{"formula": "CaB₂Te₄", "sg": "Cccm, no. 66", "xc": "DFT (r2SCAN)", "density [g/cm³]": 5.029, "mean distance to the nearest neighbour [Å]": 2.431, "lattice constant a [Å]": 6.073, "lattice constant b [Å]": 11.13, "lattice constant c [Å]": 11.18, "mean distance from the Te site to its 2 nearest neighbours [Å]": 2.287}
{"formula": "BaCu₂Si₂N", "sg": "I4/mmm, no. 139", "xc": "hybrid DFT (HSE06)", "formation energy [eV/atom]": -0.4}
{"formula": "HfSH₂", "sg": "Pmn2₁, no. 31", "xc": "DFT (r2SCAN)", "formation energy [eV/atom]": -1.0}
{"formula": "NaAlS₂", "sg": "P3̄m1, no. 164", "xc": "DFT (r2SCAN)", "volume [Å³/atom]": 18}
{"formula": "Rh₂GaB₂", "sg": "I4/mmm, no. 139", "xc": "hybrid DFT (HSE06)", "formation energy [eV/atom]": -0.5}
{"formula": "LaO₂", "sg": "Fm3̄m, no. 225", "xc": "optB88-vdW", "density of states within about 0.2 eV of the Fermi level [states/eV per atom]": 1.961, "mean Fermi velocity [10⁵ m/s]": 1.590, "energy relative to the Immm structure [meV/atom]": 180.5}
{"formula": "BaSrAgBi", "sg": "F4̄3m, no. 216", "case": "at p = 6 GPa", "xc": "DFT-PBEsol", "volume [Å³/atom]": 29}
{"formula": "Al₂Ir", "sg": "Pmmm, no. 47", "xc": "DFT-PBEsol", "volume [Å³/atom]": 14}